DFT results

[HSE06+SOC] HgS (space group P6_3/m, No. 176), p-type transport: Seebeck coefficient at 600 K (doping 1e+18 per cm³) = 509 μV/K, Seebeck coefficient at 600 K (doping 1e+19 per cm³) = 315 μV/K, Seebeck coefficient at 600 K (doping 1e+20 per cm³) = 140 μV/K, Seebeck coefficient at 600 K (doping 1e+21 per cm³) = 28 μV/K
[r2SCAN] RhF3 (space group R-3c, No. 167): mean phonon frequency (Rh) = 257 cm-1, mean phonon frequency (F) = 362 cm-1
[r2SCAN and PBEsol+U] Sr2MnZrS5 (space group Cmc2_1, No. 36): static permittivity = 26
[r2SCAN] Zr3Pd4Bi2Sb2 (space group I-42m): largest longitudinal e = 0.03 C/m², largest longitudinal d = 0.3 pC/N, largest shear d = 0.8 pC/N, size of hydrostatic d = 0.0 pC/N, largest longitudinal g = 1.7 mV m/N, largest thickness coupling k2 = 0.0 %
[HSE06+SOC] MgAl2Te3Se (space group P1), electrons: Seebeck coefficient at 900 K (doping 1e+18 per cm³) = -625 μV/K, Seebeck coefficient at 900 K (doping 1e+19 per cm³) = -429 μV/K, Seebeck coefficient at 900 K (doping 1e+20 per cm³) = -254 μV/K, Seebeck coefficient at 900 K (doping 1e+21 per cm³) = -120 μV/K
[HSE06+SOC] scheelite-type HfSiO4, negative charge carriers (e⁻): highest power factor over relaxation time (300 K) = 21 ×10¹⁰ W/(m K² s), highest power factor over relaxation time (600 K) = 24 ×10¹⁰ W/(m K² s), highest power factor over relaxation time (900 K) = 24 ×10¹⁰ W/(m K² s)
[HSE06+SOC] SrIr2P2 (space group P3_221, No. 154), p-type transport: highest power factor over relaxation time (300 K) = 15 ×10¹⁰ W/(m K² s), highest power factor over relaxation time (600 K) = 29 ×10¹⁰ W/(m K² s), highest power factor over relaxation time (900 K) = 39 ×10¹⁰ W/(m K² s)
[r2SCAN+rVV10] KPrS2 (space group R-3m), at 300 K: frequency below which heat is carried in 100 nm grains (50%) = 76 cm-1, frequency below which heat is carried in 100 nm grains (90%) = 134 cm-1